Compound  Method  log₁₀ JG (A cm⁻²)
lone Zr in HfO2, 2 nm on 1.6 nm of SiO2 with a dipole of +0.3 V  HSE06 trap levels in a multiphonon trap-assisted tunnelling and Tsu-Esaki device model  -4.67